{"compound": "TiRu", "space_group": "Pm-3m, #221", "system": "Ti-site Sb, Δμ_i ≤ 0 and vacancy E_f ≥ 0 as the only bounds on the rich limits, no limits from other compounds", "method": "DFT (r2SCAN)", "remark": "not checked against measurements", "Sb impurity formation energy in the Ru-rich limit, referenced to bulk Sb [eV]": -0.53, "Sb impurity formation energy in the Ti-rich limit, referenced to bulk Sb [eV]": 1.17}
{"compound": "Ti2AlC", "space_group": "P63/mmc", "system": "In on Ti's site", "method": "optB86b-vdW on r2SCAN geometries", "remark": "not checked against measurements", "solution energy of In relative to bulk In and bulk Ti [eV]": 3.35}
{"compound": "RhAl", "space_group": "Pm-3m", "system": "Co on Rh's site", "method": "optB86b-vdW on r2SCAN geometries", "remark": "not checked against measurements", "solution energy of Co relative to bulk Co and bulk Rh [eV]": 1.10}
{"compound": "ZrC", "space_group": "Fm-3m", "system": "Pd on C's site", "method": "PBEsol on r2SCAN geometries", "remark": "not checked against measurements", "solution energy of Pd relative to bulk Pd and diamond [eV]": 3.46}